According to r²SCAN+rVV10, the band of the antisymmetric C-H stretch of CH3 bonded to Si (6 modes per cell) at the reacting site after the step SiMe3(NMe2) → SiMe3* + NMe2* on Ru(0001) with a (2×2) O adlayer at quarter-monolayer coverage in hcp hollows (1.0 nm² surface cell) (remark: the product may have lower forms) has a mean length of the bonds involved in the stretch of 1.095 Å and a longitudinal interatomic force constant (Cartesian IFC) of the bond of 29.9 eV/Å².